Simulation summary

crystal; space group; case; functional; remark; result
Ga4Al4PAs7; R3; In substituting for Al (site 2 of 2), 1 in 8; LDA; doubtful: it includes the strain energy of another functional's geometry; substitution energy 0.56 eV
Ga5Al3Sb8; Cm; Sn substituting for Sb (site 2 of 8), 1 in 24; LDA; doubtful: it includes the strain energy of another functional's geometry; substitution energy 0.58 eV
Ta2TiO6; P42/mnm; neutral Ta vacancy, 36-atom cell, from the pure elements; r²SCAN+rVV10; -; formation energy 1.44 eV
cubic inverse perovskite SnBa3N; -; indium substituting for tin, 1 in 8; v2-sregTM; -; DOS within ~0.4 eV of E_F 1.185 states/eV per atom
FrScSe2; P63/mmc; Ra substituting for Fr, 1 in 8; HSE06; doubtful: it includes the strain energy of another functional's geometry; substitution energy 0.02 eV
rhombohedral Ag3Rb2FrSb2; No. 166; neutral francium vacancy defect, 32-atom cell; PBEsol; doubtful; net spin magnetization integrated over the cell 0.970 μ_B
Na2PtS2; Immm; -; LDA; doubtful: it includes the strain energy of another functional's geometry; formation energy per atom -0.93 eV per atom
tetragonal NbSrNO2; No. 99; silicon substituting for nitrogen, 1 in 8; MACE-MPA-0 (machine-learned potential); -; substitution energy 4.52 eV
rhombohedral ScMgS2; No. 166; -; HSE06; doubtful: it includes the strain energy of another functional's geometry; formation energy per atom -1.72 eV per atom
orthorhombic Ir2Si; No. 62; (100) surface, 5.3 Å film; HSEsol; -; calculated bandgap energy 0.00 eV
Sn4S5SeTe2; Pm; Br substituting for S (site 5 of 5), 1 in 10; r²SCAN+SOC; -; DOS within ~0.4 eV of E_F 0.243 states/eV per atom
hexagonal Y5Ge3; No. 193; cadmium substituting for germanium, 1 in 12; HSE06; -; DOS within ~0.4 eV of E_F 0.445 states/eV per atom
monoclinic NbTaScYO8; No. 3; -; PBEsol; -; formation energy per atom -3.27 eV per atom
monoclinic TiHfSi2O8; No. 6; sulfur substituting for oxygen (site 8 of 8), 1 in 32; HSE06; -; "cell length a 4.430 angstrom; unit-cell parameter b 2.922 angstrom; lattice constant c 9.069 angstrom; mean dopant-site bond length (CN = 3) 2.231 angstrom; relative change in mean atomic volume 2.621 %"
orthorhombic NbTiSi4; No. 22; (110) surface, 4.1 Å film; PET-MAD-S 1.6 (machine-learned potential); -; E_surf 2.02 J/m2
Ta2NbWC3; R3m; (11-20) surface, 6.2 Å film; HSE06; -; DOS within ~0.2 eV of E_F 0.408 states/eV per atom
monoclinic Ge9Si5; No. 8; -; DD-RSH-CAM; -; "calculated widest band gap in the vicinity of the Fermi level 0.910 eV; calculated energy gap between occupied and unoccupied states 0.910 eV"
Heusler InAg2Sc; -; copper substituting for silver, 1 in 16; SevenNet-0 (machine-learned potential); -; substitution energy 0.16 eV
orthorhombic FeNiNa2F7; No. 74; gallium substituting for nickel, 1 in 4; HSEsol; not the ground state; "calculated widest band gap in the vicinity of the Fermi level 3.002 eV; calculated energy gap between occupied and unoccupied states 0.000 eV; net spin magnetization integrated over the cell 25 μ_B; highest spin magnetic moment among all atomic sites 4.121 μ_B"
monoclinic Mo2W3S10; No. 8; two-dimensional (2D) nanosheet, 1 layer; N12; -; VBM depth below vacuum 5.64 eV
rhombohedral Mo3V4; No. 166; (0001) surface, 18.6 Å film; HSE06; doubtful: it includes the strain energy of another functional's geometry; E_surf 3.20 J/m2
CrPt2Ni; P4/mmm; -; r²SCAN+rVV10; -; formation energy per atom -0.28 eV per atom
hexagonal W2NbZrN4; No. 187; (11-20) surface, 4.4 Å film; HSE06; -; DOS within ~0.2 eV of E_F 0.323 states/eV per atom
rhombohedral Zr2Mg3; No. 166; (10-11) surface, 11.0 Å film; PBEsol; -; DOS within ~0.2 eV of E_F 0.845 states/eV per atom